DFT results

[r²SCAN+rVV10] pseudomorphic V on monolayer h-BN (remark: this method missed its lab check on wetting): energy per atom to add monolayer 1 from the unstrained bulk metal (negative if it wets) = 1.50 eV, energy per atom to add monolayer 2 from the unstrained bulk metal = 0.43 eV, energy per atom to add monolayer 3 from the unstrained bulk metal = 0.25 eV, change in surface energy from the first monolayer, against the bulk metal = 4.43 J/m², binding energy per atom of the first monolayer against free atoms (positive if bound) = 3.42 eV
[DFT-PBEsol] pseudomorphic Zr/TiC(100) with a clean substrate surface (remark: the same calculation in r2SCAN+rVV10 missed its lab check on wetting): energy per atom to add monolayer 1 from the unstrained bulk metal (negative if it wets) = -0.16 eV, energy per atom to add monolayer 2 from the unstrained bulk metal = -0.07 eV, energy per atom to add monolayer 3 from the unstrained bulk metal = 0.04 eV, change in surface energy from the first monolayer, against the bulk metal = -0.27 J/m², binding energy per atom of the first monolayer against free atoms (positive if bound) = 6.94 eV
[r²SCAN+rVV10] ruthenium film strained to the in-plane lattice constant of monolayer MoS₂ (remark: this method missed its lab check on wetting): energy per atom to add monolayer 1 from the unstrained bulk metal (negative if it wets) = 2.45 eV, energy per atom to add monolayer 2 from the unstrained bulk metal = 0.95 eV, energy per atom to add monolayer 3 from the unstrained bulk metal = 0.87 eV, change in surface energy from the first monolayer, against the bulk metal = 4.50 J/m², binding energy per atom of the first monolayer against free atoms (positive if bound) = 4.22 eV
[rev-vdW-DF2] Cu grown pseudomorphically on Ir(100) (remark: the same calculation in r2SCAN+rVV10 missed its lab check on wetting): energy per atom to add monolayer 1 from the unstrained bulk metal (negative if it wets) = -0.53 eV, energy per atom to add monolayer 2 from the unstrained bulk metal = 0.04 eV, energy per atom to add monolayer 3 from the unstrained bulk metal = -0.01 eV, change in surface energy from the first monolayer, against the bulk metal = -1.15 J/m², binding energy per atom of the first monolayer against free atoms (positive if bound) = 4.13 eV, energy per atom to bury the first monolayer under the substrate's top layer = 1.10 eV